DFT results

* Ni3Co4 [I4/mmm]: PBEsol density 9.264 g/cm³, mean distance to the nearest neighbour 2.390 Å, lattice constant a 2.897 Å, lattice constant c 17.59 Å, mean distance from the Ni site to its 8 nearest neighbours 2.407 Å